crystal & symmetry & functional & result \\
\hline
orthorhombic ZrSi$_{2}$ & Pnma & r2SCAN meta-GGA & root-mean-square displacement of Zr along one axis at 0 K 0.033 Å; root-mean-square displacement of Si along one axis at 0 K 0.048 Å \\
tetragonal Ba$_{4}$Nb$_{3}$O$_{10}$ & I4/mmm & r2SCAN meta-GGA & root-mean-square displacement of Ba along one axis at 0 K 0.036 Å; root-mean-square displacement of Nb along one axis at 0 K 0.030 Å; root-mean-square displacement of O along one axis at 0 K 0.057 Å \\
Ba2Co(AsO4)2 & P-1 & r2SCAN+U & root-mean-square displacement of Ba along one axis at 0 K 0.039 Å; root-mean-square displacement of Co along one axis at 0 K 0.044 Å; root-mean-square displacement of As along one axis at 0 K 0.037 Å; root-mean-square displacement of O along one axis at 0 K 0.063 Å \\
sarcopside-type Fe$_{3}$(PO$_{4}$)$_{2}$ & - & r2SCAN+U & root-mean-square displacement of Fe along one axis at 0 K 0.043 Å; root-mean-square displacement of P along one axis at 0 K 0.040 Å; root-mean-square displacement of O along one axis at 0 K 0.057 Å \\
rock-salt ZnO & Fm$\bar{3}$m & r2SCAN meta-GGA & root-mean-square displacement of Zn along one axis at 0 K 0.041 Å; root-mean-square displacement of O along one axis at 0 K 0.057 Å \\
Y2Pd2O5 & P42/m & r2SCAN meta-GGA & root-mean-square displacement of Y along one axis at 0 K 0.037 Å; root-mean-square displacement of Pd along one axis at 0 K 0.032 Å; root-mean-square displacement of O along one axis at 0 K 0.054 Å \\
rock-salt PbS & - & r2SCAN+rVV10 & root-mean-square displacement of Pb along one axis at 0 K 0.039 Å; root-mean-square displacement of S along one axis at 0 K 0.060 Å \\
monoclinic ZnAu$_{2}$F$_{8}$ & P2$_{1}$/c & r2SCAN meta-GGA & root-mean-square displacement of Zn along one axis at 0 K 0.045 Å; root-mean-square displacement of Au along one axis at 0 K 0.035 Å; root-mean-square displacement of F along one axis at 0 K 0.068 Å \\